Relaxed structures from a DFT study of Ge on Al's site next to Zr on Al's site in AlN (P63mc)

They can include metastable forms, forms that only their symmetry keeps from distorting, and reference structures, such as a clean host or a free molecule. Many lattices were held, and may come from another functional. Learned potentials proposed many of the starting structures, and made any amorphous part.

A supercell with the defect (159 Al, 160 N and 1 Zr atoms, charge +1), relaxed in r2SCAN:
320
Lattice="-12.4285 0 -9.9579 -6.2142 0 14.9368 7.7678 13.4542 -4.9789" pbc="T T T"
Al -6.213 8.971 -12.446
Al -4.66 11.661 -12.446
N -7.769 6.279 -10.547
N -6.216 8.97 -10.547
N -4.661 11.66 -10.546
N -1.554 11.664 -10.549
Al -7.767 4.484 -9.955
Al -6.216 7.177 -9.958
Al -7.767 9.867 -9.956
Al -4.664 9.869 -9.958
Al -6.214 12.557 -9.957
Al -3.109 12.56 -9.959
Al 0 12.559 -9.96
Al -9.316 7.178 -9.946
N -12.428 1.795 -8.058
N -9.321 1.794 -8.057
N -10.875 4.484 -8.053
N -7.768 4.485 -8.057
N -9.321 7.177 -8.054
N -6.219 7.177 -8.06
N -3.125 7.183 -8.072
N -7.769 9.866 -8.057
N -4.663 9.868 -8.056
N -1.569 9.88 -8.071
N -6.215 12.556 -8.058
N -3.112 12.562 -8.06
N 0.001 12.558 -8.058
Al -10.875 0.897 -7.467
Al -9.321 3.587 -7.465
Al -6.217 3.586 -7.467
Al -7.77 6.278 -7.466
Al -4.676 6.276 -7.473
Al -9.321 8.97 -7.464
Al -6.217 8.97 -7.469
Al -3.114 8.974 -7.476
Al -7.768 11.66 -7.467
Al -4.663 11.663 -7.469
Al -1.56 11.677 -7.474
Al 1.56 11.676 -7.473
N -10.875 0.898 -5.568
N -7.769 0.897 -5.567
N -12.428 3.587 -5.567
N -9.322 3.587 -5.567
N -6.22 3.584 -5.568
N -1.696 6.196 -5.624
N -10.875 6.278 -5.568
N -7.775 6.277 -5.568
N -4.695 6.272 -5.573
N -9.321 8.97 -5.566
N -6.215 8.969 -5.568
N -3.101 8.967 -5.568
N 0 9.137 -5.624
N -7.768 11.66 -5.568
N -4.66 11.66 -5.568
N -1.566 11.696 -5.573
N 1.567 11.696 -5.572
N 4.661 11.661 -5.567
Zr 0 7.177 -5.062
Al -12.428 1.793 -4.978
Al -9.322 1.794 -4.978
Al -6.217 1.791 -4.977
Al -10.874 4.484 -4.978
Al -7.771 4.484 -4.977
Al -4.674 4.477 -4.978
Al -9.325 7.176 -4.977
Al -6.235 7.177 -4.976
Al -3.181 7.176 -4.975
Al -7.77 9.868 -4.977
Al -4.669 9.871 -4.978
Al -1.591 9.933 -4.975
Al 1.591 9.932 -4.975
Al -6.215 12.554 -4.977
Al -3.119 12.576 -4.977
Al 0 12.573 -4.979
Al 3.12 12.576 -4.975
Al 6.217 12.558 -4.977
N -12.43 1.795 -3.078
N -9.321 1.794 -3.078
N -6.213 1.794 -3.077
N -3.106 1.793 -3.077
N -10.875 4.485 -3.078
N -7.767 4.485 -3.078
N -4.66 4.486 -3.078
N -1.555 4.485 -3.082
N -9.32 7.176 -3.078
N -6.215 7.177 -3.078
N -3.107 7.175 -3.081
N 3.107 7.174 -3.082
N -10.874 9.867 -3.078
N -7.767 9.867 -3.078
N -4.659 9.865 -3.08
N -1.553 9.868 -3.082
N 1.552 9.868 -3.082
N 4.659 9.865 -3.08
N -9.321 12.558 -3.079
N -6.214 12.556 -3.078
N -3.109 12.558 -3.078
N 0 12.557 -3.079
N 3.109 12.558 -3.077
N 6.214 12.557 -3.078
N 0 7.176 -2.995
Al -13.98 0.894 -2.489
Al -10.876 0.901 -2.49
Al -7.768 0.901 -2.489
Al -4.66 0.899 -2.487
Al -12.426 3.586 -2.489
Al -9.321 3.588 -2.488
Al -6.216 3.587 -2.487
Al -3.114 3.582 -2.483
Al 0 3.583 -2.484
Al -10.871 6.278 -2.489
Al -7.769 6.278 -2.487
Al -4.67 6.276 -2.483
Al -9.321 8.969 -2.488
Al -6.216 8.97 -2.487
Al -3.111 8.972 -2.484
Al 3.111 8.972 -2.484
Al -7.768 11.66 -2.488
Al -4.662 11.661 -2.487
Al -1.556 11.671 -2.483
Al 1.556 11.671 -2.483
Al 4.663 11.661 -2.487
Al -1.586 6.26 -2.449
Al 1.585 6.26 -2.449
Al 0 9.007 -2.449
N -13.976 0.889 -0.589
N -10.877 0.905 -0.59
N -7.767 0.904 -0.59
N -4.657 0.906 -0.588
N -1.553 0.898 -0.589
N -12.424 3.586 -0.59
N -9.32 3.589 -0.588
N -6.213 3.59 -0.587
N -3.106 3.59 -0.587
N 0 3.59 -0.59
N -10.866 6.278 -0.589
N -7.765 6.279 -0.587
N -4.66 6.28 -0.586
N -1.56 6.276 -0.572
N 1.559 6.276 -0.573
N -12.429 8.969 -0.589
N -9.321 8.969 -0.587
N -6.213 8.969 -0.587
N -3.105 8.968 -0.587
N 0 8.976 -0.573
N 3.105 8.969 -0.589
N -10.875 11.66 -0.589
N -7.768 11.66 -0.588
N -4.66 11.659 -0.588
N -1.554 11.66 -0.588
N 1.553 11.66 -0.588
N 4.66 11.659 -0.589
Al -15.526 1.774 0.003
Al -12.429 1.795 0.001
Al -9.322 1.797 0.001
Al -6.213 1.797 0.001
Al -3.104 1.796 0.002
Al 0.001 1.792 0.002
Al -13.97 4.477 0
Al -10.872 4.484 0
Al -7.768 4.486 0.002
Al -4.661 4.485 0.004
Al -1.554 4.479 0.012
Al 1.555 4.478 0.012
Al -12.408 7.177 0.002
Al -9.317 7.175 0.002
Al -6.216 7.176 0.004
Al -3.114 7.178 0.013
Al 0 7.176 0.007
Al -10.874 9.868 0.001
Al -7.768 9.867 0.002
Al -4.663 9.867 0.003
Al -1.558 9.872 0.012
Al 1.558 9.871 0.012
Al -9.321 12.557 0.001
Al -6.215 12.557 0.001
Al -3.109 12.558 0.002
Al 0 12.558 0.004
Al 3.109 12.557 0.002
N -15.535 1.792 1.901
N -12.429 1.794 1.901
N -9.321 1.793 1.9
N -6.214 1.793 1.9
N -3.106 1.794 1.901
N -13.983 4.485 1.9
N -10.876 4.485 1.9
N -7.768 4.487 1.906
N -4.66 4.487 1.905
N -1.553 4.483 1.904
N -12.428 7.177 1.901
N -9.319 7.175 1.906
N -6.214 7.176 1.908
N -3.109 7.175 1.91
N 0 7.176 1.901
N -10.876 9.867 1.9
N -7.766 9.865 1.906
N -4.662 9.865 1.905
N -1.554 9.867 1.904
N 1.554 9.867 1.905
N -9.322 12.558 1.901
N -6.214 12.558 1.9
N -3.107 12.556 1.9
N 0 12.556 1.901
N 3.107 12.556 1.901
Al -17.089 0.895 2.492
Al -13.98 0.895 2.493
Al -10.876 0.899 2.492
Al -7.768 0.899 2.491
Al -4.66 0.899 2.492
Al -1.553 0.897 2.491
Al -15.528 3.581 2.495
Al -12.427 3.586 2.491
Al -9.323 3.587 2.488
Al -6.214 3.585 2.487
Al -3.106 3.586 2.49
Al 0.001 3.586 2.494
Al -13.973 6.276 2.495
Al -10.875 6.277 2.489
Al -7.767 6.279 2.495
Al -4.663 6.279 2.497
Al -1.551 6.277 2.49
Al 1.554 6.278 2.493
Al -9.323 8.971 2.487
Al -6.214 8.968 2.496
Al -3.106 8.971 2.491
Al 0 8.97 2.493
Al -7.768 11.663 2.488
Al -4.661 11.663 2.488
Al -1.554 11.661 2.492
Al 1.554 11.661 2.492
N -17.09 0.898 4.39
N -13.982 0.897 4.391
N -10.876 0.896 4.39
N -7.768 0.896 4.39
N -4.661 0.896 4.391
N -1.553 0.896 4.39
N -15.537 3.588 4.39
N -12.43 3.588 4.39
N -9.325 3.585 4.387
N -6.214 3.583 4.386
N -3.104 3.585 4.388
N -10.878 6.277 4.387
N -7.764 6.28 4.41
N -4.664 6.28 4.41
N -1.551 6.277 4.388
N -9.325 8.971 4.386
N -6.214 8.966 4.41
N -3.104 8.971 4.388
N 0 8.97 4.391
N -4.661 11.662 4.388
N -1.553 11.661 4.391
N 1.553 11.661 4.391
Al -15.535 1.792 4.981
Al -12.429 1.794 4.981
Al -9.323 1.791 4.978
Al -6.214 1.789 4.979
Al -3.105 1.79 4.978
Al -10.877 4.483 4.977
Al -7.77 4.471 4.966
Al -4.659 4.471 4.967
Al -1.551 4.483 4.977
Al -9.333 7.181 4.966
Al -6.214 7.176 4.996
Al -3.095 7.18 4.967
Al 0.003 7.176 4.979
Al -7.778 9.875 4.966
Al -4.651 9.874 4.967
Al -1.55 9.868 4.98
Al 1.554 9.867 4.98
Al -3.107 12.555 4.979
Al 0.001 12.556 4.981
Al 3.107 12.555 4.98
N -12.428 1.794 6.88
N -9.323 1.788 6.877
N -6.214 1.791 6.881
N -3.106 1.788 6.877
N -10.876 4.484 6.879
N -7.772 4.465 6.866
N -4.657 4.464 6.865
N -1.553 4.484 6.879
N -3.089 7.182 6.866
N 0.005 7.177 6.878
N -4.645 9.88 6.866
N -1.551 9.868 6.881
N -3.102 12.561 6.878
N 0.001 12.558 6.88
N -6.214 7.176 6.96
Al -7.82 6.249 7.407
Al -4.609 6.248 7.407
Al -6.214 9.031 7.408
Al -13.982 0.897 7.469
Al -10.878 0.894 7.469
Al -7.77 0.894 7.469
Al -4.659 0.894 7.468
Al -9.332 3.574 7.464
Al -6.214 3.579 7.46
Al -3.097 3.574 7.464
Al -1.538 6.276 7.463
Al -3.1 8.973 7.461
Al 0.003 8.97 7.468
Al -1.551 11.663 7.469
Al 1.554 11.66 7.469
N -4.518 6.195 9.313
N -10.881 0.89 9.368
N -7.769 0.897 9.369
N -4.66 0.897 9.369
N -9.345 3.56 9.365
N -6.215 3.594 9.368
N -3.084 3.559 9.364
N -1.519 6.272 9.364
N -3.114 8.966 9.369
Al -9.332 1.774 9.961
Al -6.214 1.785 9.959
Al -7.806 4.42 9.962
Al -4.623 4.42 9.961
Al -3.033 7.175 9.962
Al -1.546 9.871 9.959
N -6.214 1.796 11.856
N -4.659 4.485 11.855
Al -7.767 0.895 12.45
